Relaxed structures from a DFT study of the gas-phase abstraction Pt(MeCp)(CH3)3 + F → Pt(MeCp)(CH2)(CH3)2 + HF

They can include metastable forms and fragments. Learned potentials proposed many of the starting structures.

The products' complex (9 C, 1 F, 16 H and 1 Pt atoms, doublet), relaxed in ωB97X-D3(BJ):
27
pbc="F F F"
Pt 0.397 0.353 -0.19
C 1.971 -0.379 -1.296
H 1.996 -1.474 -1.197
H 1.875 -0.121 -2.359
H 2.91 0.048 -0.912
C -0.744 0.035 -1.773
H -0.616 -1.836 -1.567
H -0.379 0.194 -2.795
H -1.835 0.086 -1.647
C 0.905 2.155 -1.049
H 1.866 2.485 -0.626
H 0.131 2.9 -0.815
H 1.008 2.082 -2.139
C -2.445 -1.021 1.044
H -3.086 -0.256 0.582
H -2.347 -1.867 0.35
H -2.951 -1.38 1.955
C -1.099 -0.458 1.393
C 0.121 -1.198 1.485
H 0.226 -2.266 1.301
C 1.162 -0.29 1.886
H 2.207 -0.55 2.051
C 0.594 1.001 2.014
H 1.125 1.91 2.295
C -0.807 0.907 1.698
H -1.531 1.72 1.733
F -0.654 -2.782 -1.421

The reactants' complex (9 C, 1 F, 16 H and 1 Pt atoms, doublet), relaxed in ωB97X-D3(BJ):
27
pbc="F F F"
Pt 0.75 -0.25 -0.455
C 0.5 -1.139 -2.274
H 0.574 -2.236 -2.164
H -0.487 -0.911 -2.712
H 1.264 -0.825 -3.002
C 2.744 -0.293 -0.721
H 3.063 -1.289 -0.366
H 3.184 0.477 -0.072
H 3.064 -0.163 -1.764
C 0.723 1.515 -1.415
H 0.746 2.261 -0.608
H -0.199 1.587 -2.007
H 1.596 1.624 -2.07
C -1.561 1.679 2.255
H -1.904 1.621 3.298
H -2.205 2.372 1.693
H -0.531 2.081 2.254
C -1.5 0.34 1.62
C -1.237 -0.906 2.272
H -1.055 -1.017 3.341
C -1.165 -1.894 1.319
H -0.956 -2.952 1.487
C -1.404 -1.287 0
H -1.6 -1.845 -0.915
C -1.588 0.08 0.187
H -1.955 0.793 -0.551
F 1.138 0.578 1.371
